Task: estimate the DFT-r2SCAN result for Ga4N2PAs (Pm).
Answer: Ga-site bond distance averaged over the first neighbor shell 2.111 Å

Task: estimate the DFT-PBEsol result for LuScGa4S8 (C2/m).
Answer: Ga-site bond distance averaged over the first neighbor shell 2.453 Å